{"compound": "hexagonal WC (tungsten carbide)", "space_group": "P6̄m2", "system": "WC-type structure, in biaxial tension in (11-20), equal strains in the plane, free along its normal", "method": "r²SCAN", "initial biaxial modulus [GPa]": 925}
{"compound": "cubic Ru (ruthenium metal)", "space_group": "Fm3̄m", "system": "in biaxial tension in (111), equal strains in the plane, free along its normal", "method": "r²SCAN", "initial biaxial modulus [GPa]": 756}